monoclinic ZrO2 in P21/c, La on Zr's site, charge +2, spin 3/2, about C1 symmetry, nucleus: Zr with 7 O at 2.03 to 2.33 Å, 5.72 Å from the atom with the most spin
functional: HSE06
remark: a lower, rearranged state exists; the isotropic part is numerically unsure by about 3 MHz; the isotropic part lacks core polarization
a_iso(⁹¹Zr): -2.81 MHz